Simulation summary

Crystal & Space group & Functional & Lowest optical-branch frequency at the BZ center (negative for an imaginary mode) [cm-1] & Mean clamped-ion dielectric constant & Long-wavelength refractive index n∞ averaged over polarisation directions \\
\hline
monoclinic ordered BeZn₁.₅Cd₀.₅SeTe₂ & C2 & r2SCAN & 46.53 & 7.135 & 2.671 \\